Sr2CaPd4In3 in C222 by HSE06 hybrid DFT => electronic density of states near the Fermi level (within about 0.4 eV) 0.446 states/eV per atom
Ba2Pt5Au5 in Pmmm, Ca substituting for Ba (next to 6 Au and 12 Pt), 1 in 4 by HSE06 hybrid DFT => electronic density of states near the Fermi level (within about 0.4 eV) 0.327 states/eV per atom
Cu9Sn2Sb in C2/m, point defect Ag_Cu (site 1 of 4), 1 in 36 by DFT-LDA => electronic density of states near the Fermi level (within about 0.4 eV) 0.289 states/eV per atom
V2Pt3 in I4/mmm, neutral point defect B_i, 25-atom cell by r2SCAN meta-GGA => electronic density of states near the Fermi level (within about 0.4 eV) 0.741 states/eV per atom
LaCoNi in P-6m2 by DFT-LDA (remark: doubtful: the average over energy may be far from the value at the Fermi level itself, and can even change the other way) => electronic density of states near the Fermi level (within about 0.4 eV) 1.311 states/eV per atom
Ge7Si2C3 in Cm, neutral point defect V_C (site 3 of 3), 36-atom cell by DFT (PBEsol) => electronic density of states near the Fermi level (within about 0.4 eV) 0.147 states/eV per atom
Ta2IrGa3 in P63/mmc, point defect Nb_Ta, 1 in 12 by r2SCAN meta-GGA => electronic density of states near the Fermi level (within about 0.4 eV) 0.470 states/eV per atom
Ca6RuO8 in Fm-3m, vanadium dopant on a Ru site, 1 in 4 by r2SCAN meta-GGA => electronic density of states near the Fermi level (within about 0.4 eV) 0.195 states/eV per atom, spin polarisation in the vicinity of the Fermi level -27.88 %, net spin magnetic moment per cell 6.441 μ_B, largest local magnetic moment (spin contribution) 1.260 μ_B
Nb2WReSe8 in Pmm2, point defect Sb_Se (site 3 of 4), 1 in 16 by HSE06+D3(BJ) (remark: doubtful: the cells may be in different spin or electronic states, so their differences needn't come from the stated change) => electronic density of states near the Fermi level (within about 0.4 eV) 0.201 states/eV per atom, spin polarisation in the vicinity of the Fermi level -53.41 %, net spin magnetic moment per cell 1 μ_B, largest local magnetic moment (spin contribution) 0.553 μ_B
Hf2VN3 in P-3m1 by MS-PBEl (remark: doubtful) => electronic density of states near the Fermi level (within about 0.4 eV) 0.509 states/eV per atom
TaNb2MoW12 in Fmmm by HSE06 hybrid DFT => electronic density of states near the Fermi level (within about 0.4 eV) 0.330 states/eV per atom
Ta3NbC2N2 in P3m1, neutral Nb vacancy, 32-atom cell by DFT-LDA => electronic density of states near the Fermi level (within about 0.4 eV) 0.504 states/eV per atom
Fe5Al8 in I-43m, Ru substituting for Fe (13-fold site), 1 in 10 by r2SCAN meta-GGA => electronic density of states near the Fermi level (within about 0.4 eV) 0.336 states/eV per atom, spin polarisation in the vicinity of the Fermi level -37.70 %, net spin magnetic moment per cell 16.25 μ_B, largest local magnetic moment (spin contribution) 2.446 μ_B
Ba2ScPd4Sb3 in P-4m2, point defect Bi_Sb (5-fold site), 6.67% Bi by HSE06 hybrid DFT => electronic density of states near the Fermi level (within about 0.4 eV) 0.420 states/eV per atom
Ag5Cu2 in C2/m by SCAN+rVV10 => electronic density of states near the Fermi level (within about 0.4 eV) 0.256 states/eV per atom
SrAu6Ga4 in P-6m2 by r2SCAN meta-GGA => electronic density of states near the Fermi level (within about 0.4 eV) 0.319 states/eV per atom